First-principles data

- C2H3N4⁻ binding to [Cu(H2O)4]⁺ in water to give [Cu(C2H4N4)(OH)] with release of 3 H2O, ligand, in any protonation state: 3-amino-1,2,4-triazole: DLPNO-CCSD(T)/CBS//B3LYP-D4 plus ωB97M-V/SMD solvation with no outer waters (remark: the same calculation in ωB97M-V/SMD missed its lab check; the method's mean absolute error on like measurements is 9.5 log units) log K for binding at 25 °C 19.4
- reduced-density amorphous InGaZnO4 (ρ = 5.53 g cm⁻³), O atom (neighbours Ga at 1.82 Å (which has 4 O), Ga at 1.89 Å (4 O), In at 2.18 Å (6 O); 2.99 Å from the defect) at an O vacancy holding one H (charge +1; as H on metal; the missing O was bonded to 1 Ga and 2 Zn; nearest metals Ga at 1.7 Å, Zn at 2.0 Å, Ga at 3.0 Å, Zn at 3.1 Å and Ga at 3.7 Å): r²SCAN (remark: such values missed their lab check; a learned potential made the glass) ¹⁷O QCC (C_Q) 4.79 MHz, ηQ 0.45